Calculated properties

Formula, Space group, System, Theory, Remark, Result
Y5Ti3N8, No. 166, +0.8% uniaxial strain parallel to [1-100], AM05, -, mean density of states in a window of roughly ±0.4 eV centred on EF 0.285 states/eV per atom
CuCr4AlSe8, No. 216, -, HSE06, -, maximum atom-resolved spin moment 3.193 Bohr magnetons
MnFeCoNi, No. 47, -, WC, -, mean density of states in a window of roughly ±0.4 eV centred on EF 1.256 states/eV per atom; maximum atom-resolved spin moment 2.461 Bohr magnetons
Mg5Zn, No. 38, -, HSE06, -, calculated band-gap energy 0.00 eV
C2N2O, No. 61, -, rVV10, -, atomic volume 14.5 Å³ per atom
YNi2In, No. 194, -, PBEsol, -, mean density of states in a window of roughly ±0.2 eV centred on EF 0.675 states/eV per atom
ScPb2TaO6, I4/m, -, LDA, -, directional harmonic mean hole mass ⟨1/mh*⟩⁻¹ 0.739 m₀
Pt2PdNi3, No. 156, -, HSE12, -, total magnetic moment per atom 0.74 μB per atom
RhMnNi2Se8, No. 12, at 1 GPa, rVV10, not the ground state, mean density of states in a window of roughly ±0.4 eV centred on EF 0.481 states/eV per atom; spin polarisation near the Fermi level -8.34 %; maximum atom-resolved spin moment 2.812 Bohr magnetons
Sc2SnN3, P-3m1, -, r2SCAN, -, mean density of states in a window of roughly ±0.2 eV centred on EF 0.226 states/eV per atom
Hf2Ni4ZnGa, P312, -, PBEsol, -, atomic volume 13.8 Å³ per atom
TiPd, No. 129, -, r2SCAN, -, mean density of states in a window of roughly ±0.2 eV centred on EF 0.974 states/eV per atom; average Fermi velocity 2.699 10⁵ m/s